First-principles data

Zn₂MgCl₆ (C2/m); vdW-DF-cx; conduction-band effective mass: 0.45 m_e